crystal & space group & case & theory & remark & result \\
\hline
AlCl3 & C2/m & +2% biaxial strain in the (001) plane & PBE+D3(BJ) & - & lowest zone-center optical phonon frequency (negative if imaginary) 109.0 cm^-1; direction-averaged optical dielectric constant 3.065 \\
In3GaN4 & Pm & - & r2SCAN & - & crystal density 6.725 g/cm^3; avg. NN distance r_NN 2.055 Å; lattice parameter a 5.597 Å; b 3.452 Å; c lattice constant 6.010 Å; angle β between the conventional lattice vectors a and c 90.09 degrees \\
HfSSe & P3m1 & - & LDA & - & cell volume per atom 22.2 Å³/atom \\
ZnMgCl4 & Cmmm & - & SevenNet-l3i5 (machine-learned potential) & - & cell volume per atom 22.3 Å³/atom \\
NaCuSe & P4/nmm & +0.8% biaxial strain in the (110) plane & PET-MAD-S 1.6+D3(BJ) (machine-learned potential) & - & total energy per atom referenced to zero strain 0.583 meV atom⁻¹; mean in-plane stress σ_∥ (positive = tensile) 0.629 GPa \\
NbTa2N3 & P-6 & +0.5% biaxial strain in the (10-10) plane & r²SCAN+rVV10 & doubtful & density of states N(E) averaged over approximately E_F ± 0.2 eV 0.093 states/eV per atom \\
Ni9Fe2Mn & Cmmm & +0.8% biaxial strain in the (001) plane & MACE-MPA-0 (machine-learned potential) & - & cell volume per atom 11.3 Å³/atom \\
SnGe3 & R3m & +1% uniaxial strain along [0001] & GFN1-xTB (tight binding) & - & cell volume per atom 26.3 Å³/atom \\
Al2Cu2Pd2Au3 & P3m1 & +1.5% uniaxial strain along [0001] & SevenNet-0 (machine-learned potential) & - & cell volume per atom 15.4 Å³/atom \\
PaIr3 & Pm-3m & -2.4% biaxial strain in the (001) plane & r²SCAN+SOC & - & density of states N(E) averaged over approximately E_F ± 0.2 eV 0.432 states/eV per atom; mean Fermi speed 6.329 10⁵ m/s; total energy per atom referenced to zero strain 30.13 meV atom⁻¹; mean in-plane stress σ_∥ (positive = tensile) -12.54 GPa \\
MgCdZn4O6 & P3m1 & - & LDA & doubtful: the gap is so narrow that the bands may be inverted & hole effective mass (harmonic mean over directions) 0.502 m0 \\
PdNi2 & Immm & +1.5% uniaxial strain along [001] & PBE & - & density of states N(E) averaged over approximately E_F ± 0.2 eV 1.704 states/eV per atom; mean Fermi speed 2.294 10⁵ m/s; spin polarization ratio near the Fermi energy -82.53 %; maximum site-projected spin moment 0.808 μ_B; total energy per atom referenced to zero strain 1.099 meV atom⁻¹ \\
Zr6C5N & C2/m & - & r2SCAN & - & heat of formation -1.25 eV per atom \\
NbTa5 & P2/m & +2.4% uniaxial strain along [001], other dimensions held & revPBE & doubtful: it includes the strain energy of another functional's geometry & total energy per atom referenced to zero strain -16.75 meV atom⁻¹ \\
Al10MoNb & R-3 & - & SevenNet-0 (machine-learned potential) & - & heat of formation -0.30 eV per atom \\
ZnMgO2 & P3m1 & - & PBEsol & - & total energy with respect to the Amm2 structure 3.41 meV atom⁻¹ \\